cubic Cl$_{6}$Cs$_{2}$FeNa
functional: PBE+U
remark: in its own antiferromagnetic order
magnetic moment: 0.00 Bohr magnetons per atom

B2 RhY
functional: revPBE+D3
magnetic moment: 0.00 Bohr magnetons per atom